Simulation summary

[PBEsol] cubic indium nitride (F-43m), +2.4% (001) biaxial strain, out-of-plane dimension fixed: E_strained − E_unstrained = 14.63 meV/atom, average in-plane stress (tensile positive) = 6.202 GPa
[PBEsol] monoclinic CuGaSeTe (Cc): compression modulus = 63 GPa
[PBEsol+SOC] Pt2RhCu3 (P4/mmm): total magnetic moment per atom = 0.13 μB/atom
[N12] rhombohedral In4GaP2Sb3 (R3m), under biaxial strain of +2.4% in the (0001) plane: volume per atom = 30.5 Å3/atom
[r2SCAN] VRh (Cmmm): mass density = 9.512 g/cm³, mean nearest-neighbour distance = 2.487 Å, lattice constant a = 5.745 Å, b lattice parameter = 6.701 Å, c = 2.791 Å, average distance from the Rh site to its 13 nearest neighbors = 2.720 Å
[RPA@r2SCAN] monoclinic Ta3W2Mo (P2/m): ΔHf = -0.04 eV/atom
[M08-SO] K2Li2ThO4 (C2/m), -1.5% biaxial strain in the (001) plane: computed bandgap = 6.89 eV
[PBEsol] tetragonal Hg2SnSiAs4 (I-4), under biaxial strain of +2% in the (001) plane: E_strained − E_unstrained = 4.468 meV/atom, average in-plane stress (tensile positive) = 1.349 GPa
[PET-MAD-S 1.6 (machine-learned potential)] cubic Mg3Y (Pm-3m): volume per atom = 25.6 Å3/atom
[LDA] NbRh3Ga2 (P4/mmm): electronic density of states near the Fermi level (within about 0.2 eV) = 0.347 states/eV per atom
[HSEsol] tetragonal VTa2NbC4 (P4/mmm), fixed TiTa2NbC4 cell: electronic density of states near the Fermi level (within about 0.2 eV) = 0.347 states/eV per atom
[PBEsol] tetragonal Ni2CuGa (I-4m2): compression modulus = 190 GPa
[r2SCAN+SOC] trigonal RbSrRhF6 (P312): computed direct band gap = 2.457 eV
[r2SCAN] In2Ga2As3Sb (P3m1), at 1 GPa: volume per atom = 26.7 Å3/atom
[PBEsol] trigonal Sn5Ge4Pb3 (P3m1): ΔHf = 0.17 eV/atom
[HSE06] hexagonal Zr4C2SSe (P-6m2): computed bandgap = 0.00 eV